DFT results

When a scandium atom occupying a zirconium lattice site next to a tantalum atom occupying a zirconium lattice site in monoclinic ZrO₂ (charge -1, spin 1/2, about C1 symmetry, nucleus: O with 1 Zr at 2.02 Å, 1 Ta at 2.03 Å and 1 Sc at 2.17 Å, 2.03 Å from the atom with the most spin) is calculated with r²SCAN on HSE06 geometries, the ¹⁷O quadrupolar coupling constant C_Q is -1.29 MHz and the Voronoi spin population of the atom is 0.030 electrons. When a sodium atom occupying a magnesium lattice site next to a hydrogen interstitial defect in MgO (charge -1, spin 1/2, about C3v symmetry, nucleus: O with 1 H at 1.95 Å, 5 Mg at 1.98 to 2.17 Å and 1 Na at 2.30 Å, 1.95 Å from the atom with the most spin, mean of 3 alike) is calculated with r²SCAN on HSE06 geometries (remark: this charge is never the stable one), the ¹⁷O quadrupolar coupling constant C_Q is 1.24 MHz and the Voronoi spin population of the atom is 0.111 electrons.